Formula & Case & Functional & Remark & Result \\
\hline
reaction H2* + I* -> HI* + H* on molybdenum/silicon-terminated tetragonal MoSi2(110) & - & harmonic transition-state theory on r2SCAN+rVV10//rev-vdW-DF2 & the same calculation in rev-vdW-DF2 missed its lab check on barriers & log10 of the forward rate constant in s⁻¹ at 200 °C, per site at unit coverages -2.2; log10 of the forward rate constant in s⁻¹ at 300 °C, per site at unit coverages 0.3; log10 of the forward rate constant in s⁻¹ at 400 °C, per site at unit coverages 2.1; lg(k_rev/s⁻¹) at 300 °C, site-normalised, unit coverages 11.9 \\
the reaction HCO* → CH* + O* on Al/Co-terminated CoAl(110) precovered with 3.3 Al(CH3) per nm² & 0.91 nm² cell & harmonic transition-state theory on rev-vdW-DF2 & this method missed its lab check on clean surfaces' barriers; the program warned about an electronic state & lg(k_fwd/s⁻¹) at 200 °C 7.7; lg(k_fwd/s⁻¹) at 300 °C 8.6; lg(k_fwd/s⁻¹) at 400 °C 9.3; lg(k_rev/s⁻¹) at 300 °C, site-normalised, unit coverages 1.8 \\
fragmentation of surface-bound CHCHCH into C2H2 and CH adsorbates on NiSi(010) (Ni and Si in the terminating layer, unit cell edges b < a < c) & - & harmonic transition-state theory on optB88-vdW//rev-vdW-DF2 & the same calculation in rev-vdW-DF2 missed its lab check on barriers; the barrier may be too low, as DFT didn't follow the whole path & lg(k_fwd/s⁻¹) at 200 °C 3.5; lg(k_fwd/s⁻¹) at 300 °C 5.2; lg(k_fwd/s⁻¹) at 400 °C 6.4; lg(k_rev/s⁻¹) at 300 °C, site-normalised, unit coverages 3.2 \\
reaction Ru(hfac)2(CO)2* → Ru(CF3C(O)CC(CF3)O)(hfac)(CO)2* + H* on Ru(0001) precovered with 23.9 B per nm² & 1.59 nm² cell, hfac: hexafluoroacetylacetonate & harmonic transition-state theory on optB88-vdW//rev-vdW-DF2 & the same calculation in rev-vdW-DF2 missed its lab check on clean surfaces' barriers; the barrier may be too high, as the path starts above the reactants' lowest state; the search may have missed a lower arrangement of the layer; may be too fast, as any rise to the separated fragments isn't counted & lg(k_fwd/s⁻¹) at 200 °C -0.1; lg(k_fwd/s⁻¹) at 300 °C 2.2; lg(k_fwd/s⁻¹) at 400 °C 3.8; log10 of the reaction probability per incident gas molecule at 300 °C -6.2 \\
elementary step Mo((CH3)3CN)2Cl2* → Mo(CH3C(CH2)(CH3)N)((CH3)3CN)Cl2* + H* on an Zn-precovered (14.3 nm⁻²) Mo(110) slab & 1.75 nm² cell & harmonic transition-state theory on RPBE//rev-vdW-DF2 & an adsorbed state may be short-lived; may be too fast, as any rise to the separated fragments isn't counted; the reactant is unbound in this method, so this means little & lg(k_fwd/s⁻¹) at 200 °C -6.5; lg(k_fwd/s⁻¹) at 300 °C -3.2; lg(k_fwd/s⁻¹) at 400 °C -0.9 \\
H-transfer step from adsorbed CH3N(CH2)CHCH(O)N(CH3)CH3 to the Co(0001) surface, CH3N(CH2)CHCH(O)N(CH3)CH3* → CH3N(CH)CHCH(O)N(CH3)CH3* + H* & - & harmonic transition-state theory on RPBE//rev-vdW-DF2 & - & lg(k_fwd/s⁻¹) at 200 °C 9.4; lg(k_fwd/s⁻¹) at 300 °C 10.1; lg(k_fwd/s⁻¹) at 400 °C 10.5; lg(k_rev/s⁻¹) at 300 °C, site-normalised, unit coverages 7.5 \\
breakdown of Ir(CH2CHCH2)(CO) already adsorbed on iridium (100) into Ir(CO)* and CH2CHCH2* & - & harmonic transition-state theory on optB88-vdW//rev-vdW-DF2 & the same calculation in rev-vdW-DF2 missed its lab check on barriers & lg(k_fwd/s⁻¹) at 200 °C 9.9; lg(k_fwd/s⁻¹) at 300 °C 10.5; lg(k_fwd/s⁻¹) at 400 °C 10.9; lg(k_rev/s⁻¹) at 300 °C, site-normalised, unit coverages 9.5 \\
the reaction Ta(NH2)I4* → TaI4* + NH2* on N-terminated ε-TaN(10-11) & - & harmonic transition-state theory on r2SCAN+rVV10//rev-vdW-DF2 & the same calculation in rev-vdW-DF2 missed its lab check on barriers; the barrier may be far too high, as the path may not begin at the reactant's lowest pose; only an estimate, as no saddle converged & lg(k_fwd/s⁻¹) at 200 °C 2.0; lg(k_fwd/s⁻¹) at 300 °C 4.0; lg(k_fwd/s⁻¹) at 400 °C 5.4; lg(k_rev/s⁻¹) at 300 °C, site-normalised, unit coverages -1.0 \\
CHCCHC* → CHCCH* + C* on Rh(100) & - & harmonic transition-state theory on RPBE//rev-vdW-DF2 & - & lg(k_fwd/s⁻¹) at 200 °C 4.0; lg(k_fwd/s⁻¹) at 300 °C 5.6; lg(k_fwd/s⁻¹) at 400 °C 6.8; lg(k_rev/s⁻¹) at 300 °C, site-normalised, unit coverages 2.3 \\
the reaction TiCpCl3* → TiCpCl2* + Cl* on Si/Ti-terminated Ti5Si3(0001) & - & harmonic transition-state theory on rev-vdW-DF2 & this method missed its lab check on barriers; the program warned about an electronic state; the path may rise further; it probably has a faster way to split; only an estimate, as no saddle converged & lg(k_fwd/s⁻¹) at 200 °C 12.1; lg(k_fwd/s⁻¹) at 300 °C 12.1; lg(k_fwd/s⁻¹) at 400 °C 12.1; log10 of the reaction probability per incident gas molecule at 300 °C 0.0 \\
surface step Ir(CO)* → Ir* + CO* on the Al/Ir-terminated (110) facet of IrAl at 6.8 Al(CH3)/nm² precoverage & 1.02 nm² cell & harmonic transition-state theory on r2SCAN+rVV10//rev-vdW-DF2 & the same calculation in rev-vdW-DF2 missed its lab check on clean surfaces' barriers; the barrier may be too high, as the path starts above the reactants' lowest state & lg(k_fwd/s⁻¹) at 200 °C -20.2; lg(k_fwd/s⁻¹) at 300 °C -14.5; lg(k_fwd/s⁻¹) at 400 °C -10.5 \\
*RuCl(CO) → *Ru(CO) + *Cl on the Al/Ru-terminated RuAl(110) facet & - & harmonic transition-state theory on optB88-vdW//rev-vdW-DF2 & the same calculation in rev-vdW-DF2 missed its lab check on barriers & lg(k_fwd/s⁻¹) at 200 °C 7.9; lg(k_fwd/s⁻¹) at 300 °C 8.9; lg(k_fwd/s⁻¹) at 400 °C 9.5; lg(k_rev/s⁻¹) at 300 °C, site-normalised, unit coverages 12.9 \\